Compound, Symmetry, System, Theory, Compression modulus [GPa], measured
LiF, Fm-3m, -, PET-OMAD-S (machine-learned potential), 86, "bulk modulus 66.51 GPa (298 K, isothermal)"
Mg2NbGeO6, R3, -, MACE-MPA-0 (machine-learned potential), 134, -
CdZnSiO4, Imma, -, MACE-MPA-0 (machine-learned potential), 159, -
Al2NP, R3m, -, PBE+D3, 113, -
NaBiRu2O6, R3, -, MACE-MPA-0 (machine-learned potential), 123, -
Ag2InGaTe4, I-4, -, DFT (PBEsol), 47, -
Cd2HgSe3, Imm2, -, SevenNet-0 (machine-learned potential), 44, -
wurtzite InSb, P63mc, -, MACE-MPA-0 (machine-learned potential), 40, InSb (F-43m): bulk modulus 48.31 GPa
AlN, Fm-3m, on the lattice of TiN, DFT (PBE), 146, "AlN (rock-salt, Fm-3m): bulk modulus 221 GPa (high-pressure phase, zero-pressure value, energy-dispersive XRD)"
MnZnTe2, R-3m, -, MACE-MPA-0 (machine-learned potential), 50, -
Cd4Hg2STe5, P3m1, -, DFT (PBE), 36, -
HfNbCN, P4/mmm, -, PET-MAD-S 1.6 (machine-learned potential), 249, -